Simulation summary

Within LAK, paraelectric lithium niobate in R$\bar{3}$c is found to have a calculated smallest direct gap of 3.155 eV. Experimentally, LiNbO3 (R3c) has a smallest direct gap of 3.8 eV (single crystal, optical absorption).